formula & system & theory & remark & result \\
\hline
dissociation of adsorbed CH2CCH2 into adsorbed CH2CCH and H on the Al/Ir-terminated IrAl(110) surface & - & optB88-vdW//rev-vdW-DF2 & not checked against measurements & reaction energy (each species adsorbed separately) -0.57 eV \\
bare ruthenium(0001) & reaction MoO2Cl2 → MoOCl2* + O* at a full inhibitor layer of butanethiol (bound by BuSH → C4H9S* + ½ H2; 5.7 per nm²), less one molecule per cell,, cell footprint 1.57 nm² & r²SCAN+rVV10 & not checked against measurements; the inhibitors move aside, over an unknown barrier & reaction energy (from the separated reactants to the adsorbed products) -2.07 eV \\